Q: What does HSE06 on r²SCAN+rVV10 geometries give for tetragonal (P42/nmc) HfO2 with Cr on 12.5% of the cation sites and compensating vacancies on 3.12% of the O sites (stress-free, one quasi-random Hf28Cr4O62 cell) (remark: the same calculation in r2SCAN+rVV10 missed its lab check; the tetragonal cell is distorted, and is tetragonal only on average)?
A: The E − E_Pca2_1 is 3.3 meV per formula unit.

Task: estimate the rev-vdW-DF2 result for the band of the O-H stretch of weakly hydrogen-bonded OH bonded to two Hf (the lower in wavenumber of 2 such; one mode per cell) at the reacting site after the step O-H* + HfCl4 → O-HfCl3* + HCl on HfO2 (amorphous, surface OH: 6.7 nm⁻²) (in-plane cell area of 1.2 nm²) (remark: such values missed their lab check in r2SCAN+rVV10; one small patch, and a learned potential made the glass; the product may have lower forms).
Answer: harmonic vibrational frequency 3535 cm^-1

Task: estimate the r²SCAN+rVV10 result for a short-circuited metal-insulator-metal stack (metal: Mo(110), insulator: wurtzite Al0.67Sc0.33N(0001)) (8 cation planes thick, ordered alloy with zigzag chains of the rarer cation, bcc Mo strained to fit the film, abrupt single-domain model, with 1/3 H added for each outermost cation at its top interface, polarized away from the top interface, at the interface that the polarization points away from) (remark: not checked against measurements).
Answer: areal density of H(film)–Mo(electrode) contacts 10.9 per nm², minimum distance between H in the film and Mo in the electrode 1.82 Å, average H–Mo contact length (H in the film, Mo in the electrode) 1.87 Å, areal density of N(film)–Mo(electrode) contacts 18.1 per nm², minimum distance between N in the film and Mo in the electrode 2.08 Å and average N–Mo contact length (N in the film, Mo in the electrode) 2.37 Å

Task: estimate the DFT (r2SCAN) result for substitutional Ag–V_Ni pair diffusion along the Σ3 (111)[1-10] symmetric tilt grain boundary in CsCl-type NiAl (remark: not checked against measurements).
Answer: defect formation energy at the boundary minus that of the same defect in bulk NiAl -0.89 eV

Task: estimate the ωB97X-D3(BJ) result for the reactant complex of the gas-phase abstraction Rh(C2H4)2(acac) + O → Rh(CH3C(O)CHC(CH2)O)(C2H4)2 + OH (triplet; acac: acetylacetonate).
Answer: ΔS(298 K, 1 bar) relative to separated reactants -113.3 J/(mol K), Rh–O distance for the extra bond between the two reactants 2.05 Å, bond order (Mayer) of the additional Rh···O bonding interaction between the reactants 0.84, Hirshfeld group charge Q of the atoms originating from the first reactant 0.32 e and net spin population (α − β) on the first reactant moiety 0.77

Task: estimate the RPBE on r²SCAN geometries result for Be_N in Nb2N (diniobium nitride) [P-31m] (most stable of the symmetry-inequivalent sites, chemical-potential limits from the pure elements or the onset of spontaneous vacancies, other compounds neglected) (remark: not checked against measurements).
Answer: dissolution energy of Be from bulk Be (Nb-rich) 0.89 eV and dissolution energy of Be from bulk Be (N-rich) 3.33 eV

Task: estimate the r²SCAN+rVV10 result for one Cl2 molecule in ordinary-density a-SiO2 constructed with a bond-switching algorithm (at one cell's bottleneck, in a ring of 7 Si and 7 O atoms, centred 2.54 Å from the nearest atom of the undisturbed glass, closest contact Cl to O 2.61 Å, at the transition state) (remark: the glass is a bond-switching model).
Answer: atoms-in-molecules (AIM) net molecular charge 0.01 e, molecular bond length d 1.970 Å, largest atomic displacement u_max (glass atoms only) 0.43 Å and strain energy of the glass network 0.57 eV

Q: What does r²SCAN+rVV10 give for the etch step *AlF2 + HCl(g) → *AlF2-Cl + H (on 1 O) (HCl splitting its H-Cl bond) on α-Al2O3(0001) fluorinated to 5.1 terminal F and 5.1 bridging F per nm² (simulation cell of 1.37 nm²)?
A: The vacuum-aligned HOMO level of the starting slab is -10.28 eV, the LUMO level of the slab before the etch step (E_vac = 0) is -3.75 eV and the dipole change Δμ per cell along the outward surface normal (TS minus starting surface) is 0.12 e Å.